Crystal, Symmetry, Case, measured, Functional, Result
Ni2In-type Co2Ge, -, under 4 GPa, "Co2Ge (hexagonal, P63/mmc) at ambient pressure: band gap = 0 eV (metallic, no gap)", WC, calculated bandgap energy 0.00 eV
Al4PAs3, "P3m1, trigonal", -, -, GFN1-xTB (tight binding), polycrystalline shear modulus in the Voigt-Reuss-Hill approximation 30.08 GPa; Hill Young's modulus EH 78.64 GPa; c11 111.7 GPa; c12 53.05 GPa; c13 36.49 GPa; c33 136.5 GPa
SnZnO2, "P4mm, tetragonal", -, -, PBE+D3(BJ), calculated bandgap energy 1.46 eV
Al4P3As, "Amm2, orthorhombic", -, -, LDA (VWN), harmonic mean of the directional hole effective masses 0.315 m0
WCuBa2O6, "Fm-3m, cubic", -, -, PBEsol, ρ 7.808 g/cm^3; ⟨dNN⟩ 2.133 Å; a 8.071 Å; mean Cu-site bond distance (CN = 6) 2.105 Å
AlLa5O9, "R3, rhombohedral", -, -, PBEsol, ρ 6.193 g/cm^3; ⟨dNN⟩ 2.161 Å; a 6.511 Å; c-axis length 18.96 Å; mean Al-site bond distance (CN = 4) 1.801 Å
4H-SiC, P63mc, "+1.5% biaxial strain in the (0001) plane, other dimensions held", "unstrained SiC (cubic, F-43m): smallest direct gap = 6.0 eV (300 K)", HSE06@PBE, calculated Eg (direct) 4.404 eV
MnNi2SeO6, R3, -, -, r2SCAN, maximum spin magnetic moment on a single atom 4.490 Bohr magnetons